DFT results

pristine TiN(100), reaction [C4H7O2]* + Ru(EtCp)2 → EtCp* + [C4H7O2]Ru(EtCp)* (Ru(EtCp)2 = bis(ethylcyclopentadienyl)ruthenium) at a full inhibitor layer of butanoic acid (bound by nPrCOOH → C4H7O2* + ½ H2; 5.6 per nm²), less one molecule per cell,, cell footprint 1.78 nm² / r2SCAN+rVV10 (remark: not checked against measurements; a lower path may exist; from a constrained structure, not a true saddle) / transition-state energy referenced to the reactants at infinite separation 4.98 eV / activation barrier from the adsorbed state 5.73 eV
amorphous SiO2 with 4.1 OH per 100 Å² of surface, reaction O-[C3H9Si]* + Mn(iPr-amd)2 → O-Mn(iPr-amd)* + [C3H9Si]iPr-amd (Mn(iPr-amd)2 = bis(N,N'-diisopropylacetamidinato)manganese) at a full inhibitor layer of (dimethylamino)trimethylsilane (bound by SiMe3(NMe2) + H* → SiC3H9* + C2H7N; 2.8 per nm²), less one molecule per cell,, cell footprint 1.45 nm² / optB88-vdW//r2SCAN+rVV10 (remark: not checked against measurements; a higher saddle may lie on the way; an unconfirmed saddle; one patch of a glass that a learned potential made; the slab has a lower form) / transition-state energy referenced to the reactants at infinite separation 1.62 eV
bare Cu(111), reaction RuO4 → RuO3* + O* at a full inhibitor layer of butyltrihydroxysilane (bound by Si(nBu)(OH)3 → SiC4H11O3* + ½ H2; 5.4 per nm²), less one molecule per cell,, 1.48 nm² cell / r2SCAN+rVV10 (remark: not checked against measurements; the inhibitors move aside, over an unknown barrier; the reference layer relaxed to a lower form; the top may be a constrained point on the way into the layer) / transition-state energy referenced to the reactants at infinite separation -0.63 eV / transition-state energy difference between the inhibited and uninhibited surfaces (inhibited − uninhibited, each at its best site) 2.18 eV
clean Ru(0001) surface, reaction [C2H3O2]* + HfCp2Me2 → Me* + [C2H3O2]Hf(C5H5)2Me* (HfCp2Me2 = bis(cyclopentadienyl)dimethylhafnium) at a full inhibitor layer of acetic acid (bound by AcOH → C2H3O2* + ½ H2; 7.6 per nm²), less one molecule per cell,, cell footprint 1.57 nm² / optB88-vdW//r2SCAN+rVV10 (remark: not checked against measurements; an unconfirmed saddle) / transition-state energy referenced to the reactants at infinite separation 1.47 eV / activation barrier from the adsorbed state 2.11 eV
clean W(110) surface, reaction [C6H5N]H* + MoO2(acac)2 → [C6H5N]MoO2(acac)* + Hacac (MoO2(acac)2 = bis(acetylacetonato)dioxomolybdenum) at a full inhibitor layer of aniline (bound by aniline → C6H6N* + ½ H2; 2.7 per nm²), cell footprint 1.48 nm² / optB88-vdW//r2SCAN+rVV10 (remark: not checked against measurements; from a constrained structure, not a true saddle) / transition-state energy referenced to the reactants at infinite separation -1.05 eV / activation barrier from the adsorbed state 1.61 eV
amorphous HfO2 with 6.7 OH per 100 Å² of surface, reaction O-H* + HfCpCl3 → O-HfCl3* + CpH (HfCpCl3 = trichloro(cyclopentadienyl)hafnium) at a full inhibitor layer of butanethiol (bound by BuSH + OH* → C4H9S* + H2O; 3.3 per nm²), cell footprint 1.19 nm² / HSE06-D3(BJ)//r2SCAN+rVV10 (remark: not checked against measurements; an unconfirmed saddle; one patch of a glass that a learned potential made) / transition-state energy referenced to the reactants at infinite separation 0.80 eV / activation barrier from the adsorbed state 2.30 eV / transition-state energy difference between the inhibited and uninhibited surfaces (inhibited − uninhibited, each at its best site) 2.10 eV